Calculated properties

1. trigonal Na3BrI2 in #164: GGA-PBE lowest optical-branch frequency at the BZ center (negative for an imaginary mode) 43.13 1/cm, mean high-frequency relative permittivity 3.194
2. monoclinic As4OSe4Te in #8: MACE-MPA-0+D3(BJ) (machine-learned potential) lowest optical-branch frequency at the BZ center (negative for an imaginary mode) -135.4 1/cm
3. Hg5S3Se2 in R3m: GGA-PBE lowest optical-branch frequency at the BZ center (negative for an imaginary mode) 17.40 1/cm
4. L12 NbRu3, (001) plane strained biaxially by -2.4%, remaining dimensions unchanged: CHGNet 0.3.0 (machine-learned potential) lowest optical-branch frequency at the BZ center (negative for an imaginary mode) 67.35 1/cm
5. trigonal InGa2BSb4 in #156: GGA-PBE lowest optical-branch frequency at the BZ center (negative for an imaginary mode) 29.60 1/cm
6. hexagonal MoSeTe in #187, +3% [11-20]/[0001] shear strain: rVV10 lowest optical-branch frequency at the BZ center (negative for an imaginary mode) 21.34 1/cm
7. cubic GaAl3N4 in #215: CHGNet 0.3.0 (machine-learned potential) lowest optical-branch frequency at the BZ center (negative for an imaginary mode) 220.1 1/cm
8. rock-salt HfC, (110) plane strained biaxially by +3%, remaining dimensions unchanged: MACE-MPA-0 (machine-learned potential) lowest optical-branch frequency at the BZ center (negative for an imaginary mode) 294.9 1/cm
9. CaF2-type CoSi2, -4.5% isotropic strain within the (001) plane: r²SCAN lowest optical-branch frequency at the BZ center (negative for an imaginary mode) 304.7 1/cm
10. hexagonal SnReS4 in #187: PBE+D3(BJ) lowest optical-branch frequency at the BZ center (negative for an imaginary mode) 32.01 1/cm
11. orthorhombic BaSrTiSnO6 in #47: rigid-ion Morse (force field) lowest optical-branch frequency at the BZ center (negative for an imaginary mode) 102.3 1/cm
12. cubic perovskite MgTiO3: GGA-PBEsol lowest optical-branch frequency at the BZ center (negative for an imaginary mode) -248.2 1/cm
13. SiC in Amm2, +3% biaxial strain in the (001) plane: PET-OMAD-S (machine-learned potential) lowest optical-branch frequency at the BZ center (negative for an imaginary mode) 182.5 1/cm
14. cubic Fe3GaC in #221: MACE-MPA-0 (machine-learned potential) lowest optical-branch frequency at the BZ center (negative for an imaginary mode) 138.6 1/cm
15. PtIr3Sn4 in R3: PET-OMat-S (machine-learned potential) lowest optical-branch frequency at the BZ center (negative for an imaginary mode) 44.37 1/cm
16. Sc3Al2BN6 in P3m1: PET-OMAD-S (machine-learned potential) lowest optical-branch frequency at the BZ center (negative for an imaginary mode) -152.4 1/cm